Computed values

When intermetallic WRhNi6 (100) (I4/mmm, No. 139) (5.5 Å film) is calculated with DFT (LDA), the magnetic moment per atom is 0.08 μ_B/atom.
When the (110) surface of Co5CuGa4 (P4/mmm) (4.0 Å film) is calculated with DFT (PBEsol), the magnetic moment per atom is 0.51 μ_B/atom.
We ran DFT (PBEsol) on intermetallic CrPt4 (I4/m, No. 87) and found that its magnetic moment per atom is 0.23 μ_B/atom.
When the (110) surface of Mg3VRh4 (P4/mmm) (6.5 Å film) is calculated with DFT (PBEsol) (remark: doubtful), the magnetic moment per atom is 0.00 μ_B/atom.
We ran DFT (PBEsol) on intermetallic MnFeCo6Ni6 (P-6, No. 174) and found that its magnetic moment per atom is 1.34 μ_B/atom.
When a (100)-oriented surface of Na3VBr6 (sodium vanadium bromide) (C2, No. 5) (10.1 Å film) is calculated with DFT (PBEsol), the magnetic moment per atom is 0.20 μ_B/atom.
We ran PBEsol+SOC on rock-salt NpN (001) (4.8 Å film) and found that its magnetic moment per atom is 1.71 μ_B/atom.
When AgCoF4 (Cmmm) is calculated with PBEsol+SOC (remark: not the ground state), the magnetic moment per atom is 0.66 μ_B/atom.